According to HSE06 with spin–orbit coupling, electrons in the conduction band of Zr3O3N2 (Cmcm, #63) has a Seebeck coefficient at 900 K and a carrier concentration of 1e+18 cm⁻³ of -711 uV/K, a Seebeck coefficient at 900 K and a carrier concentration of 1e+19 cm⁻³ of -513 uV/K, a Seebeck coefficient at 900 K and a carrier concentration of 1e+20 cm⁻³ of -317 uV/K and a Seebeck coefficient at 900 K and a carrier concentration of 1e+21 cm⁻³ of -134 uV/K. At the r²SCAN with spin–orbit coupling level, holes in ZrRhSb (F-43m) (remark: The undoped crystal's own electrons and holes change the coefficient by 10 μV/K or more up to 10¹⁸ per cm³ at 900 K, and the second set's often at heavier doping and lower temperature too. Those values hang on the gap, and on giving electrons and holes the same relaxation time. HSE06 gives these bands a gap of 1.49 eV) shows a Seebeck coefficient at 900 K and a carrier concentration of 1e+18 cm⁻³ of 689 uV/K, a Seebeck coefficient at 900 K and a carrier concentration of 1e+19 cm⁻³ of 514 uV/K, a Seebeck coefficient at 900 K and a carrier concentration of 1e+20 cm⁻³ of 321 uV/K and a Seebeck coefficient at 900 K and a carrier concentration of 1e+21 cm⁻³ of 162 uV/K. According to hybrid DFT (HSE06), electrons in the conduction band of beta-Er2Si2O7 has a Seebeck coefficient at 900 K and a carrier concentration of 1e+18 cm⁻³ of -546 uV/K, a Seebeck coefficient at 900 K and a carrier concentration of 1e+19 cm⁻³ of -349 uV/K and a Seebeck coefficient at 900 K and a carrier concentration of 1e+20 cm⁻³ of -165 uV/K. According to r²SCAN with spin–orbit coupling, p-type carriers in La5AgS8 (I-4, #82) has a Seebeck coefficient at 900 K and a carrier concentration of 1e+18 cm⁻³ of 711 uV/K, a Seebeck coefficient at 900 K and a carrier concentration of 1e+19 cm⁻³ of 512 uV/K, a Seebeck coefficient at 900 K and a carrier concentration of 1e+20 cm⁻³ of 314 uV/K and a Seebeck coefficient at 900 K and a carrier concentration of 1e+21 cm⁻³ of 113 uV/K. According to HSE06 with spin–orbit coupling, p-type carriers in HgP2 (R3m, #160) has a Seebeck coefficient at 900 K and a carrier concentration of 1e+18 cm⁻³ of -167 uV/K, a Seebeck coefficient at 900 K and a carrier concentration of 1e+19 cm⁻³ of 269 uV/K, a Seebeck coefficient at 900 K and a carrier concentration of 1e+20 cm⁻³ of 384 uV/K and a Seebeck coefficient at 900 K and a carrier concentration of 1e+21 cm⁻³ of 186 uV/K. At the r²SCAN with spin–orbit coupling level, p-type carriers in Bi3SbTe6 (R-3m, #166) (remark: The undoped crystal's own electrons and holes change the coefficient by 10 μV/K or more up to 10¹⁹ per cm³ at 300 K, up to 10²⁰ at 600 K and up to 10²⁰ at 900 K, and the second set's often at heavier doping and lower temperature too. Those values hang on the gap, and on giving electrons and holes the same relaxation time. r2SCAN usually makes a gap too narrow. HSE06 gives these bands a gap of 0.12 eV) shows a Seebeck coefficient at 900 K and a carrier concentration of 1e+18 cm⁻³ of 12 uV/K, a Seebeck coefficient at 900 K and a carrier concentration of 1e+19 cm⁻³ of 29 uV/K, a Seebeck coefficient at 900 K and a carrier concentration of 1e+20 cm⁻³ of 141 uV/K and a Seebeck coefficient at 900 K and a carrier concentration of 1e+21 cm⁻³ of 94 uV/K. At the HSE06 with spin–orbit coupling level, p-type carriers in FeAs4 (C2/m, #12) shows a Seebeck coefficient at 900 K and a carrier concentration of 1e+18 cm⁻³ of 207 uV/K, a Seebeck coefficient at 900 K and a carrier concentration of 1e+19 cm⁻³ of 353 uV/K, a Seebeck coefficient at 900 K and a carrier concentration of 1e+20 cm⁻³ of 183 uV/K and a Seebeck coefficient at 900 K and a carrier concentration of 1e+21 cm⁻³ of 58 uV/K. According to r²SCAN with spin–orbit coupling, electrons in the conduction band of InAlSe2 (C2/c, #15) (remark: The undoped crystal's own electrons and holes change the coefficient by 10 μV/K or more up to 10¹⁸ per cm³ at 600 K and up to 10¹⁹ at 900 K, and the second set's often at heavier doping and lower temperature too. Those values hang on the gap, and on giving electrons and holes the same relaxation time. r2SCAN usually makes a gap too narrow. HSE06 gives these bands a gap of 0.56 eV) has a Seebeck coefficient at 900 K and a carrier concentration of 1e+18 cm⁻³ of -111 uV/K, a Seebeck coefficient at 900 K and a carrier concentration of 1e+19 cm⁻³ of -234 uV/K and a Seebeck coefficient at 900 K and a carrier concentration of 1e+20 cm⁻³ of -135 uV/K.